Simulation summary

Formula & Case & Method & Remark & Result \\
\hline
*CH$_{3}$NH$_{2}$ → *CH$_{2}$NH$_{2}$ + *H over Mo(111) & - & harmonic transition-state theory on r2SCAN+rVV10//rev-vdW-DF2 & the same calculation in rev-vdW-DF2 missed its lab check on barriers & base-10 logarithm of the forward reaction rate constant in s⁻¹ at 200 °C 5.5; base-10 logarithm of the forward reaction rate constant in s⁻¹ at 300 °C 6.7; base-10 logarithm of the forward reaction rate constant in s⁻¹ at 400 °C 7.6; log10(k$_{rev}$/s⁻¹) at 300 °C, per site at unit coverages 2.6; base-10 logarithm of the reactive sticking coefficient at 300 °C 0.0 \\
the reaction acac* + CH3CH2OH* → Hacac* + CH3CH2O* on Rh(111) & Hacac: acetylacetone (enol), acac: acetylacetonate & harmonic transition-state theory on rev-vdW-DF2 & this method missed its lab check on barriers; a lower minimum lies just before the saddle & base-10 logarithm of the per-site forward rate constant in s⁻¹ at 200 °C and unit coverages 11.7; base-10 logarithm of the per-site forward rate constant in s⁻¹ at 300 °C and unit coverages 11.7; base-10 logarithm of the per-site forward rate constant in s⁻¹ at 400 °C and unit coverages 11.7 \\
surface reaction cyclo[CH$_{2}$CH$_{2}$CH$_{2}$CHCHCH](ads) → chd(ads) + H(ads) on Ru(10$\bar{1}$1) & chd: 1,3-cyclohexadiene & harmonic transition-state theory on optB88-vdW//rev-vdW-DF2 & the same calculation in rev-vdW-DF2 missed its lab check on barriers & base-10 logarithm of the forward reaction rate constant in s⁻¹ at 200 °C 13.0; base-10 logarithm of the forward reaction rate constant in s⁻¹ at 300 °C 13.1; base-10 logarithm of the forward reaction rate constant in s⁻¹ at 400 °C 13.1; log10(k$_{rev}$/s⁻¹) at 300 °C, per site at unit coverages 8.5 \\
reaction BN(C(CH3)(NCH(CH3)2))(CH(CH3)2)* → iPr-amd* + B* on Co(0001) & iPr-amd: N,N'-diisopropylacetamidinate & harmonic transition-state theory on RPBE//rev-vdW-DF2 & - & base-10 logarithm of the forward reaction rate constant in s⁻¹ at 200 °C -10.7; base-10 logarithm of the forward reaction rate constant in s⁻¹ at 300 °C -6.6; base-10 logarithm of the forward reaction rate constant in s⁻¹ at 400 °C -3.7; log10(k$_{rev}$/s⁻¹) at 300 °C, per site at unit coverages 8.6 \\
CH$_{3}$CCH(ads) → CH$_{3}$CC(ads) + H(ads) on Al-terminated RuAl(100) & - & harmonic transition-state theory on optB88-vdW//rev-vdW-DF2 & the same calculation in rev-vdW-DF2 missed its lab check on barriers; the program warned about an electronic state & base-10 logarithm of the forward reaction rate constant in s⁻¹ at 200 °C 3.2; base-10 logarithm of the forward reaction rate constant in s⁻¹ at 300 °C 5.0; base-10 logarithm of the forward reaction rate constant in s⁻¹ at 400 °C 6.2 \\
dissociation of adsorbed ZnCl into adsorbed Zn and Cl on Ir(111) & - & harmonic transition-state theory on rev-vdW-DF2 & this method missed its lab check on barriers & base-10 logarithm of the forward reaction rate constant in s⁻¹ at 200 °C 7.0; base-10 logarithm of the forward reaction rate constant in s⁻¹ at 300 °C 7.9; base-10 logarithm of the forward reaction rate constant in s⁻¹ at 400 °C 8.5; log10(k$_{rev}$/s⁻¹) at 300 °C, per site at unit coverages 10.4 \\
CH$_{2}$N(ads) → CH$_{2}$(ads) + N(ads) on Si-terminated RhSi(011) (MnP type, axes b < a < c) & - & harmonic transition-state theory on optB88-vdW//rev-vdW-DF2 & the same calculation in rev-vdW-DF2 missed its lab check on barriers & base-10 logarithm of the forward reaction rate constant in s⁻¹ at 200 °C -9.3; base-10 logarithm of the forward reaction rate constant in s⁻¹ at 300 °C -5.6; base-10 logarithm of the forward reaction rate constant in s⁻¹ at 400 °C -3.0; log10(k$_{rev}$/s⁻¹) at 300 °C, per site at unit coverages 3.3 \\
reaction TiCp(NH)Cl* → Ti(HCl)CpN* on N/Ti-terminated TiN(100) & - & harmonic transition-state theory on r2SCAN+rVV10//rev-vdW-DF2 & the same calculation in rev-vdW-DF2 missed its lab check on barriers; probably too high; only an estimate, as no saddle converged & base-10 logarithm of the forward reaction rate constant in s⁻¹ at 200 °C -56.4; base-10 logarithm of the forward reaction rate constant in s⁻¹ at 300 °C -43.6; base-10 logarithm of the forward reaction rate constant in s⁻¹ at 400 °C -34.5 \\
surface reaction HfHNCl_ads → HfNCl_ads + H_ads on HfN(100), Hf/N termination & - & harmonic transition-state theory on RPBE//rev-vdW-DF2 & the program warned about an electronic state & base-10 logarithm of the forward reaction rate constant in s⁻¹ at 200 °C 2.0; base-10 logarithm of the forward reaction rate constant in s⁻¹ at 300 °C 4.1; base-10 logarithm of the forward reaction rate constant in s⁻¹ at 400 °C 5.5; log10(k$_{rev}$/s⁻¹) at 300 °C, per site at unit coverages 8.3 \\
the reaction H2O* + O* → 2 OH* on Si-terminated tetragonal MoSi2(112) precovered with 14.5 O per nm² & 1.24 nm² cell & harmonic transition-state theory on r2SCAN+rVV10//rev-vdW-DF2 & the same calculation in rev-vdW-DF2 missed its lab check on clean surfaces' barriers; the surface itself rearranges; the layer has a lower arrangement that the search missed; the layer rearranges into a lower form than its reference; may include a further rebuilding of the surface & base-10 logarithm of the per-site forward rate constant in s⁻¹ at 200 °C and unit coverages 12.6; base-10 logarithm of the per-site forward rate constant in s⁻¹ at 300 °C and unit coverages 12.7; base-10 logarithm of the per-site forward rate constant in s⁻¹ at 400 °C and unit coverages 12.8 \\
surface reaction SiBr$_{2}$I(a) → SiBrI(a) + Br(a) on the Si termination of TiSi(210) (unit cell axes b < c < a) & - & harmonic transition-state theory on r2SCAN+rVV10//rev-vdW-DF2 & the same calculation in rev-vdW-DF2 missed its lab check on barriers; the saddle is mainly another motion than the bond's breaking & base-10 logarithm of the forward reaction rate constant in s⁻¹ at 200 °C 11.5; base-10 logarithm of the forward reaction rate constant in s⁻¹ at 300 °C 11.6; base-10 logarithm of the forward reaction rate constant in s⁻¹ at 400 °C 11.8; log10(k$_{rev}$/s⁻¹) at 300 °C, per site at unit coverages 9.6 \\
dissociation of adsorbed CH$_{3}$C(N)NC(CH$_{2}$)CH$_{2}$ into adsorbed CH$_{2}$C(CH$_{2}$)NC(CH$_{2}$)N and an adsorbed H atom on Ni-terminated δ-Ni$_{2}$Si(100) (axes b < a < c) & - & harmonic transition-state theory on RPBE//rev-vdW-DF2 & - & base-10 logarithm of the forward reaction rate constant in s⁻¹ at 200 °C -2.1; base-10 logarithm of the forward reaction rate constant in s⁻¹ at 300 °C 0.4; base-10 logarithm of the forward reaction rate constant in s⁻¹ at 400 °C 2.1; log10(k$_{rev}$/s⁻¹) at 300 °C, per site at unit coverages 9.8 \\
AlF$_{2}$I* ⟶ AlFI* + F* at the Al-terminated (110) facet of γ-phase TiAl & - & harmonic transition-state theory on rev-vdW-DF2 & this method missed its lab check on barriers & base-10 logarithm of the forward reaction rate constant in s⁻¹ at 200 °C 6.4; base-10 logarithm of the forward reaction rate constant in s⁻¹ at 300 °C 7.6; base-10 logarithm of the forward reaction rate constant in s⁻¹ at 400 °C 8.4; log10(k$_{rev}$/s⁻¹) at 300 °C, per site at unit coverages 10.8; base-10 logarithm of the reactive sticking coefficient at 300 °C 0.0 \\
rearrangement of the cyclic adsorbate CCCH$_{2}$CCHCHCHCH to adsorbed CH$_{2}$CCHCHCHCHCC on the silicon-terminated (011) facet of PtSi in the b < a < c setting & - & harmonic transition-state theory on optB88-vdW//rev-vdW-DF2 & the same calculation in rev-vdW-DF2 missed its lab check on barriers & base-10 logarithm of the forward reaction rate constant in s⁻¹ at 200 °C 9.6; base-10 logarithm of the forward reaction rate constant in s⁻¹ at 300 °C 10.5; base-10 logarithm of the forward reaction rate constant in s⁻¹ at 400 °C 11.1; log10 k$_{r}$ (s⁻¹) for the reverse reaction at 300 °C 5.1 \\
the reaction Al(CH3)3I* → Al(CH3)2I* + CH3* on Cu(111) & - & harmonic transition-state theory on rev-vdW-DF2 & this method missed its lab check on barriers; an adsorbate has partly split & base-10 logarithm of the forward reaction rate constant in s⁻¹ at 200 °C 3.8; base-10 logarithm of the forward reaction rate constant in s⁻¹ at 300 °C 5.2; base-10 logarithm of the forward reaction rate constant in s⁻¹ at 400 °C 6.2 \\
splitting of chemisorbed SiHF into adsorbed SiH and a fluorine adatom on Si-terminated C54-type TiSi$_{2}$(111) & - & harmonic transition-state theory on r2SCAN+rVV10//rev-vdW-DF2 & the same calculation in rev-vdW-DF2 missed its lab check on barriers; the surface itself rearranges & base-10 logarithm of the forward reaction rate constant in s⁻¹ at 200 °C 2.5; base-10 logarithm of the forward reaction rate constant in s⁻¹ at 300 °C 4.2; base-10 logarithm of the forward reaction rate constant in s⁻¹ at 400 °C 5.4; log10(k$_{rev}$/s⁻¹) at 300 °C, per site at unit coverages 7.9 \\
CHNH* → CH* + NH* on Si-terminated tetragonal WSi$_{2}$(112) & - & harmonic transition-state theory on r2SCAN+rVV10//rev-vdW-DF2 & the same calculation in rev-vdW-DF2 missed its lab check on barriers; the surface itself rearranges & base-10 logarithm of the forward reaction rate constant in s⁻¹ at 200 °C 4.6; base-10 logarithm of the forward reaction rate constant in s⁻¹ at 300 °C 6.1; base-10 logarithm of the forward reaction rate constant in s⁻¹ at 400 °C 7.1; log10(k$_{rev}$/s⁻¹) at 300 °C, per site at unit coverages -4.8 \\
surface reaction CH$_{3}$CHCH_ads → CH$_{2}$CHCH_ads + H_ads on IrAl(110), Al/Ir termination & - & harmonic transition-state theory on optB88-vdW//rev-vdW-DF2 & the same calculation in rev-vdW-DF2 missed its lab check on barriers & base-10 logarithm of the forward reaction rate constant in s⁻¹ at 200 °C 3.5; base-10 logarithm of the forward reaction rate constant in s⁻¹ at 300 °C 5.2; base-10 logarithm of the forward reaction rate constant in s⁻¹ at 400 °C 6.4; log10(k$_{rev}$/s⁻¹) at 300 °C, per site at unit coverages 4.4 \\
the reaction Al(Me-amd)(C2H5)* → Al(C2H5)* + Me-amd* on Al/Ni-terminated NiAl(110) & Me-amd: N,N'-dimethylacetamidinate & harmonic transition-state theory on optB88-vdW//rev-vdW-DF2 & the same calculation in rev-vdW-DF2 missed its lab check on barriers; DFT didn't follow the whole path & base-10 logarithm of the forward reaction rate constant in s⁻¹ at 200 °C 4.9; base-10 logarithm of the forward reaction rate constant in s⁻¹ at 300 °C 6.1; base-10 logarithm of the forward reaction rate constant in s⁻¹ at 400 °C 6.9; log10(k$_{rev}$/s⁻¹) at 300 °C, per site at unit coverages 10.1 \\
splitting of adsorbed Al(CH$_{3}$CH(CH$_{2}$)CH$_{3}$)2F into surface-bound Al(CH$_{3}$CH(CH$_{2}$)CH$_{3}$)2 and one fluorine adatom on the aluminum-terminated (110) face of Al$_{3}$Ti & - & harmonic transition-state theory on RPBE//rev-vdW-DF2 & only an estimate, as no saddle converged & base-10 logarithm of the forward reaction rate constant in s⁻¹ at 200 °C 8.6; base-10 logarithm of the forward reaction rate constant in s⁻¹ at 300 °C 9.4; base-10 logarithm of the forward reaction rate constant in s⁻¹ at 400 °C 10.0; log10(k$_{rev}$/s⁻¹) at 300 °C, per site at unit coverages 9.9; base-10 logarithm of the reactive sticking coefficient at 300 °C -8.1 \\
the reaction Al(Me-amd)* → Al* + Me-amd* on Al/Rh-terminated RhAl(110) & Me-amd: N,N'-dimethylacetamidinate & harmonic transition-state theory on r2SCAN+rVV10//rev-vdW-DF2 & the same calculation in rev-vdW-DF2 missed its lab check on barriers; DFT didn't follow the whole path & base-10 logarithm of the forward reaction rate constant in s⁻¹ at 200 °C -4.9; base-10 logarithm of the forward reaction rate constant in s⁻¹ at 300 °C -2.2; base-10 logarithm of the forward reaction rate constant in s⁻¹ at 400 °C -0.4; log10(k$_{rev}$/s⁻¹) at 300 °C, per site at unit coverages 8.8 \\